Calculated properties

According to OFR2, YBi2ScO6 (P1) (remark: doubtful) has an electron effective mass of 1.14 m_0.
At the HSE06 hybrid DFT level, In3Al2AsSb4 (C2) shows an electron effective mass of 0.06 m_0.
According to HSE06 hybrid DFT, Cs2AgCoI5Cl (Cm) has an electron effective mass of 1.48 m_0.
According to optB88-vdW, ordered Sc0.25Ga0.25Al0.5N (Pm) has an electron effective mass of 0.29 m_0.
According to r2SCAN meta-GGA, FrYO2 (P63/mmc) has an electron effective mass of 0.42 m_0.
According to r2SCAN meta-GGA, GaSiO3 (P-31m) has an electron effective mass of 0.39 m_0.
According to HSE03, HgN2 (C2/m) has an electron effective mass of 0.14 m_0.
At the DFT-LDA level, bismuth selenide iodide (BiSeI) (P21/m) shows an electron effective mass of 0.21 m_0.
According to DFT-LDA, a two-dimensional (2D) nanosheet of cobaltic chloride (CoCl3) (C2/m) (1-layer slab) (remark: doubtful) has an electron effective mass of 8.30 m_0.
At the r2SCAN meta-GGA level, GaAl3As3Sb (P3m1) shows an electron effective mass of 0.12 m_0.
At the TASK level, CaMg3O8 (R-3) shows an electron effective mass of 1.97 m_0.
At the DFT (PBEsol) level, ScNbPt2Sn2 (Pmn21) shows an electron effective mass of 0.57 m_0.
At the TASK level, Ag2Al2SO3 (C2) shows an electron effective mass of 0.34 m_0.